First-principles data

[DFT-PBEsol] NaLuAl4 [Pm, #6]: average nearest-neighbor distance at the 14-coordinate Lu site = 3.183 Å